the transition state for gas-phase ligand exchange between SiHF3 and SiH4 to give SiH2F2 and SiH3F (singlet-state reaction) was studied in ωB97X-D3(BJ), where its breaking Si–F bond length equals 1.84 Å, its breaking-bond Si-F MBO equals 0.58, its breaking Si–H bond length equals 1.68 Å, its breaking-bond Si-H MBO equals 0.46, its interatomic distance R(Si-H) of the incipient bond equals 1.61 Å and its Mayer bond order (MBO) of the Si–H bond being formed equals 0.51.
the SiF4···(CH3)2NNH2 precursor complex on the gas-phase protolysis pathway to SiF3NHN(CH3)2 + HF (S = 0) was studied in ωB97X-D3(BJ), where its length of the Si–F bond that is cleaved in the reaction equals 1.61 Å, its Mayer bond order (MBO) of the Si–F bond cleaved during the reaction equals 1.04, its length of the H–N bond that is cleaved in the reaction equals 1.02 Å, its Mayer bond order (MBO) of the H–N bond cleaved during the reaction equals 0.98, its distance between the Si and N atoms that become bonded in the reaction equals 2.07 Å and its Si-N Mayer bond order (bond formed by the reaction) equals 0.65.